| Formula | Space group | System | Method | Calculated highest occupied to lowest unoccupied eigenvalue gap [eV] |
|---|---|---|---|---|
| silver thioarsenate | No. 31 | Cr-for-Ag substitution (site 2 of 2), 1 of 12 replaced | DFT-HSE06 | 0.000 |